First-principles data

Task: estimate the DFT-HSE06 result for ordered Ga₀.₅Al₀.₅N in R3m (remark: doubtful: it includes the strain energy of another functional's geometry).
Answer: ΔHf -1.1 eV/atom